At the HSE level, W5Co (Cmmm) (-0.75% [100] uniaxial strain) shows a net magnetic moment of 0.42 μB per atom.